Simulation summary

Calculations on the Hf2ScSb(110) surface (I-4, tetragonal) (slab: large) with RPBE yield an Ead of H using RPBE of -0.88 eV.